Computed values

Calculations on AlMeCl2 adsorbed on fluorinated monoclinic HfO2(-111), with 18.3 F per nm² (coverage 0.76 per nm², intact) with ωB97M-V//r2SCAN+rVV10 (remark: not checked against measurements; counts from the monomer, though the vapour can be largely dimers; the surface is metastable, as it has a lower form; a bond of the surface opens) yield an adsorbate binding energy Eb (more negative = stronger binding) of -1.67 eV. Calculations on SiMe3(NEt2) adsorbed on bare α-MoO3(010) (coverage 0.77 per nm², intact) with r2SCAN+rVV10 (remark: not checked against measurements; the gap nearly closes, so it's sensitive to the cell and method; at best metastable, as a reacted form is lower in r2SCAN+rVV10) yield an adsorbate binding energy Eb (more negative = stronger binding) of -0.94 eV. With rev-vdW-DF2, we obtain for N(CH3)3 on the (111) surface of iridium (remark: this method missed its lab check) an adsorption energy ΔE_ads (exothermic negative) of -1.42 eV and an E_form (ref. CH4(g), NH3(g), H2(g)) of 1.20 eV. Calculations on the AlH2(acac) fragment on mixed-terminated (Al/Co) CoAl(110) (acac: acetylacetonate) with RPBE//rev-vdW-DF2 (remark: the same calculation in rev-vdW-DF2 missed its lab check; some starts fell apart, so it may be short-lived) yield an adsorption energy ΔE_ads (exothermic negative) of -2.52 eV and a formation energy relative to Al(s), CH4(g), H2O(g) and H2(g) of 2.67 eV.